Simulation summary

r²SCAN+rVV10 with HSE06 band edges predicts that a Sn-on-Ag antisite defect in Ag2SnSe3 (Imm2) (in the growth that favours it most) has a midgap formation energy of 1.06 eV.
r2SCAN gives the (10-2) facet of YbS2 (P-1) (terminated by 7 S over S) a local moment on the ytterbium atoms nearest the surface of 0.56 Bohr magnetons.
r²SCAN+rVV10 predicts that the (112) surface of Ba2MnPd3Sb4 (P-4m2) (ending in PdSb over Ba2MnPdSb2) has a specific surface energy of 0.9 J m-2.
r2SCAN gives the (10-1) facet of Pr(HF)(BF4)2F (P21/m) (terminated by F (out of 4 F) over F (out of F2B), H, FB (out of F2B), 3 F (out of 4 F) and FB, from the bulk band edges) (remark: 4f levels left out) an E_vac − E_CBM of 2.5 eV.